Relaxed structures from a DFT study of a free-standing 1.01 nm diameter [110] nanowire of ScAl (Pm-3m); 20 atoms per repeat

They can include metastable forms, forms that only their symmetry keeps from distorting, and reference structures, such as a clean host or a free molecule. Many lattices were held, and may come from another functional.

A wire (10 Al and 10 Sc atoms), relaxed in PBEsol:
20
Lattice="4.7708 0 0 0 19.8 0 0 -9.9 17.1473" pbc="T F F"
Al 0 4.032 4.644
Al 2.385 5.868 4.644
Sc 2.385 3.479 6.074
Sc 0 6.422 6.074
Sc 0 1.417 6.184
Sc 2.385 8.483 6.183
Al 0 3.896 7.605
Al 2.385 6.004 7.605
Al 2.385 1.216 7.823
Al 0 8.683 7.823
Sc 0 1.475 9.286
Sc 2.385 8.424 9.286
Sc 2.385 3.889 9.431
Sc 0 6.011 9.431
Al 2.385 1.549 10.925
Al 0 8.351 10.925
Al 0 3.547 11.167
Al 2.385 6.353 11.167
Sc 2.385 3.881 12.597
Sc 0 6.019 12.597

A wire (10 Al and 10 Sc atoms), relaxed in r2SCAN:
20
Lattice="4.7708 0 0 0 19.8 0 0 -9.9 17.1473" pbc="T F F"
Al 0 4.031 4.59
Al 2.385 5.869 4.59
Sc 2.385 3.473 6.036
Sc 0 6.427 6.036
Sc 0 1.374 6.158
Sc 2.385 8.526 6.158
Al 0 3.895 7.596
Al 2.385 6.005 7.596
Al 2.385 1.181 7.783
Al 0 8.719 7.784
Sc 0 1.422 9.306
Sc 2.385 8.478 9.306
Sc 2.385 3.856 9.433
Sc 0 6.044 9.433
Al 2.385 1.534 10.984
Al 0 8.366 10.985
Al 0 3.548 11.19
Al 2.385 6.352 11.19
Sc 2.385 3.867 12.66
Sc 0 6.033 12.66

A wire (10 Al and 10 Sc atoms, net moment 4 μB), relaxed in r2SCAN:
20
Lattice="4.7708 0 0 0 19.8 0 0 -9.9 17.1473" pbc="T F F"
Al 0 4.009 4.595
Al 2.385 5.891 4.596
Sc 2.386 3.488 6.026
Sc 0 6.412 6.026
Sc 0 1.417 6.164
Sc 2.385 8.483 6.164
Al 0 3.898 7.594
Al 2.385 6.002 7.595
Al 2.386 1.238 7.858
Al 0 8.662 7.858
Sc 0 1.416 9.322
Sc 2.385 8.484 9.322
Sc 2.386 3.86 9.413
Sc 0 6.04 9.413
Al 2.386 1.504 10.973
Al 0 8.396 10.974
Al 0.001 3.56 11.17
Al 2.385 6.34 11.17
Sc 2.386 3.846 12.62
Sc 4.77 6.053 12.62
